First-principles data

amorphous Ga-Zn oxide (Ga:Zn = 5:1), O atom (bonded to 3 Ga; 3.30 Å from the defect) at an O vacancy (charge +2; the missing O was bonded to 3 Ga; nearest metals Ga at 2.2 Å, Ga at 2.4 Å, Ga at 2.5 Å, Ga at 2.5 Å and Ga at 2.8 Å) | HSE06 on r²SCAN geometries (remark: such values missed their lab check; a learned potential made the glass; includes a lasting rearrangement of the glass) | ¹⁷O quadrupole coupling C_Q (eQV_zz/h): 6.73 MHz